Within PBEsol, tetragonal V₂Pd₃ in I4/mmm, No. 139 (uniaxially strained by +3% along [110]) is found to have a density of states within about 0.2 eV of the Fermi energy of 1.001 states/eV per atom, an E_strained − E_unstrained of 5.192 meV per atom and a uniaxial stress (+ tensile, − compressive) of 4.243 GPa.

cubic RuNiPtIn in F4̄3m, No. 216 was studied in PBEsol, where its density of states within about 0.2 eV of the Fermi energy equals 1.242 states/eV per atom, its average Fermi velocity equals 1.728 10⁵ m/s, its spin polarisation near the Fermi level equals -29.99 % and its highest spin magnetic moment among all atomic sites equals 0.881 μ_B.